Computed values

conversion of the ring species cyclo[C(CHC)CH(O)CHCCHCH]* to cyclo[C(CHC)CH(O)CHCCCH]* with release of H* onto Ru(10-11) by harmonic transition-state theory on rev-vdW-DF2 (remark: this method missed its lab check on barriers) -> log10 of the forward rate constant in s⁻¹ (200 °C) 7.1, log10 of the forward rate constant in s⁻¹ (300 °C) 8.2, log10 of the forward rate constant in s⁻¹ (400 °C) 9.0, log10 of the backward rate constant in s⁻¹ (300 °C, per site at unit coverages) 7.1
Br-precovered Mo(110) (6.2 × 10¹⁴ Br cm⁻²): H2* → 2 H*, in-plane cell area 1.12 nm² by harmonic transition-state theory on RPBE//rev-vdW-DF2 -> log10 of the forward rate constant in s⁻¹ (200 °C) 12.7, log10 of the forward rate constant in s⁻¹ (300 °C) 12.7, log10 of the forward rate constant in s⁻¹ (400 °C) 12.7, log10 of the backward rate constant in s⁻¹ (300 °C, per site at unit coverages) 5.8, log10 of the reaction probability per collision from the gas (300 °C, if the layer doesn't block it) -1.5
the reaction Si2* → 2 Si* on Rh(211) by harmonic transition-state theory on RPBE//rev-vdW-DF2 (remark: an adsorbate's atoms are at most weakly bonded to each other; the barrier may be too low, as DFT didn't follow the whole path) -> log10 of the forward rate constant in s⁻¹ (200 °C) 6.8, log10 of the forward rate constant in s⁻¹ (300 °C) 7.9, log10 of the forward rate constant in s⁻¹ (400 °C) 8.6
the reaction acac* + H2O* → Hacac* + OH* on Ir(211), Hacac: acetylacetone (enol), acac: acetylacetonate by harmonic transition-state theory on optB88-vdW//rev-vdW-DF2 (remark: the same calculation in rev-vdW-DF2 missed its lab check on barriers) -> log10 of the forward rate constant in s⁻¹ (200 °C, per site at unit coverages) 10.3, log10 of the forward rate constant in s⁻¹ (300 °C, per site at unit coverages) 10.6, log10 of the forward rate constant in s⁻¹ (400 °C, per site at unit coverages) 10.7, log10 of the backward rate constant in s⁻¹ (300 °C, per site at unit coverages) 11.2